First-principles data

| crystal | symmetry | case | method | remark | result |
|---|---|---|---|---|---|
| amorphous HfO2 on amorphous In3GaZn2O8 | - | O atom (bonded to 3 Hf at 2.00 to 2.10 Å; 2.3 Å from the defect's centre; 3.2 Å into the amorphous HfO2 from the interface) at an O vacancy (charge +2; 5.5 Å into the amorphous HfO2 from the interface) in a stack | hybrid DFT (HSE06) | one small model of the interface; includes a wider rearrangement of the stack; atoms move off their sites | intrinsic-atomic-orbital (IAO) charge of O (ground state) -0.74 e |
| molybdenum (100) (clean starting surface, added nitrogen coverage 10.1 nm⁻²) | - | recoil ejection of Mo from the surface, Mo kicked along the outward surface normal with 7.634 eV, bonded by 9 Mo-Mo and 4 Mo-N bonds, 0.25 Å beneath the topmost atom, 0.79 nm² supercell, T = 0 K, single trajectory | r2SCAN molecular dynamics | - | greatest force pulling the Mo back 3.78 eV/Å; rise of the Mo at the greatest force 1.34 Å; angle of its flight from the normal (as the Mo comes clear) 10 degrees; kinetic energy of its lateral motion (as the Mo comes clear) 0.01 eV; kinetic energy of the slab (as the Mo comes clear) 0.38 eV; largest displacement in the slab (as the Mo comes clear) 0.22 Å |
| diamond-cubic Ge | - | Cr_Ge, at the measured lattice, charge 0, spin 1, about Td symmetry, nucleus: Ge with 4 Ge at 2.44 to 2.45 Å, 4.01 Å from the atom with the most spin, mean of 12 alike | DD-PBE0 on HSE06 geometries | may be spin-contaminated | net spin on the atom (in its Voronoi cell) -0.012 electrons |
| the gas-phase ligand exchange InH2(CH3) + SiH4 → InH3 + SiH3CH3 | - | - | PBE0-D3(BJ)//ωB97X-D3(BJ) | not checked against measurements | activation enthalpy at 298 K (from separated reactants, singlet path) 113.4 kJ/mol |
| RhCl3 adsorbed on NH-precovered Rh(111) with 7.9 NH per nm² | - | A = 1.01 nm² | rev-vdW-DF2 | this method missed its lab check on clean surfaces | adsorption energy (negative if bound) -3.81 eV |
| wurtzite-type ZnO(0001) layer contacted on both sides by grounded CoAl(110) electrodes | - | 8 cation planes thick, CsCl-type CoAl strained to fit the film, single domain, at the interface that the polarization points toward | r2SCAN+rVV10 | not checked against measurements; an interface reacted | distance from the film's outermost cations to the electrode's first plane 2.35 Å; buckling of the electrode's first plane 0.08 Å; Bader charge of the nearer half of the electrode -0.22 e/nm²; mean Bader charge of the film's outermost O -1.25 e; greatest height of the film's O beyond its outermost cations -0.68 Å |
| single zinc adatom at the B-type step edge, with its triangular microfacet, on iridium (111) | - | - | transition-state theory on PBEsol with r2SCAN+rVV10's prefactor | the same calculation in r2SCAN+rVV10 missed its lab check on barriers; only a scale, as the barrier is under 3 kT | rate per path of hopping on the terrace (400 °C) 1.6e+11 s⁻¹ |
| amorphous oxide of In and Zn in the atomic ratio 2:1 | - | In atom (bonded to 6 O; 2.61 Å from the defect) at interstitial H (charge -1; as a hydroxyl; nearest metals Zn at 2.4 Å, In at 2.6 Å, In at 2.7 Å, Zn at 2.8 Å and In at 2.9 Å) | DFT (r2SCAN) | such values missed their lab check, which had only other elements; a learned potential made the glass; it may ionize in a larger cell; metals trap two of the electrons, and in HSE06 such forms are almost never as stable as charge +1; includes a lasting rearrangement of the glass | quadrupole coupling C_Q of ¹¹⁵In -154 MHz; field-gradient asymmetry η 0.86 |
| α-cristobalite SiO2(101) with 4.9 single silanols per nm², then modified (OH replaced by Cl: 1.2 per nm²) | - | recoil ejection of Si from the surface, Si bonded to 4 O atoms of the slab and 2.77 Å lower than the highest atom, initial velocity along the outward normal, 1.63 nm² supercell, T = 0 K | r2SCAN molecular dynamics | not checked against measurements; it probably has to squeeze past another atom; from the kinematics of one elastic head-on hit from behind, so not a sputtering threshold | minimum He ion energy to give the threshold recoil 68.0 eV; minimum Ne ion energy to give the threshold recoil 30.5 eV; minimum Ar ion energy to give the threshold recoil 30.6 eV; minimum Kr ion energy to give the threshold recoil 39.5 eV; minimum Xe ion energy to give the threshold recoil 51.1 eV; minimum electron energy to give the threshold recoil 295 keV |
| monoclinic HfO2 | P21/c, no. 14 | (W_Hf + Al_Hf) complex, charge -2, spin 3/2, about C1 symmetry, nucleus: Al with 6 O at 1.86 to 2.18 Å, part of the defect, 3.79 Å from the atom with the most spin | r2SCAN on HSE06 geometries | - | quadrupole coupling eQVzz/h of ²⁷Al 3.39 MHz; net spin on the atom (in its Voronoi cell) 0.005 electrons |
| one Nb atom on free-standing monolayer 1H-MoSe2 with one Se vacancy in the upper face | - | where it lands from below | r2SCAN+rVV10 | - | Bader charge of Nb 0.98 e; Hirshfeld moment of Nb 2.68 μB; net spin moment 5 μB; shortest Nb-Se distance 2.51 Å; shortest Nb-Mo distance 3.05 Å |
| a bilayer of SnSSe (Se-Sn-S from the bottom) on SnSSe (S-Sn-Se from the bottom) in AbC CaB stacking | - | sites lettered from the bottom, anions in capitals | optB86b-vdW | not checked against measurements; sensitive to the choice of valence shells | energy relative to AbC AbC stacking 87.07 meV per unit cell; interlayer spacing between the facing atomic planes 3.754 Å |